Simulation summary

COS adsorbed on Ru(0001)-(2×2)-O with 0.25 ML O in hcp hollows, molecular adsorption, coverage 0.99 nm⁻²; vdW-DF2 (remark: partly dissociated, with a bond stretched by over 18%; at best metastable, as a reacted form is lower in r2SCAN+rVV10); shortest bond from adsorbate C to surface Ru: 2.07 Å